Calculated properties

Zr6CON2 [R3] / r²SCAN / C_abs/V of a small sphere in water (400–700 nm) 16 μm²/μm³ / C_abs/V of a small sphere in water (700–1350 nm) 6.8 μm²/μm³
Ge2PdPt2Sr [P-3m1] / r²SCAN / C_abs/V of a small sphere in water (400–700 nm) 26 μm²/μm³ / C_abs/V of a small sphere in water (700–1350 nm) 3.1 μm²/μm³
Cu5Pd6Sc [Cmmm] / r²SCAN / C_abs/V of a small sphere in water (400–700 nm) 16 μm²/μm³ / C_abs/V of a small sphere in water (700–1350 nm) 4.4 μm²/μm³
CuGa2Ni9 [P4/mmm] / r²SCAN / C_abs/V of a small sphere in water (400–700 nm) 18 μm²/μm³ / C_abs/V of a small sphere in water (700–1350 nm) 3.5 μm²/μm³
Ca3Ni3Zn [Cmcm] / r²SCAN / C_abs/V of a small sphere in water (400–700 nm) 21 μm²/μm³ / C_abs/V of a small sphere in water (700–1350 nm) 6.8 μm²/μm³
Co2ErGe2 [I4/mmm] / r²SCAN / C_abs/V of a small sphere in water (400–700 nm) 17 μm²/μm³ / C_abs/V of a small sphere in water (700–1350 nm) 8.3 μm²/μm³
AgAu4La2Si3 [P-4m2] / r²SCAN / C_abs/V of a small sphere in water (400–700 nm) 17 μm²/μm³ / C_abs/V of a small sphere in water (700–1350 nm) 7.0 μm²/μm³
As3Sn4 [R-3m] / r2SCAN+rVV10 / C_abs/V of a small sphere in water (400–700 nm) 6.4 μm²/μm³ / C_abs/V of a small sphere in water (700–1350 nm) 1.8 μm²/μm³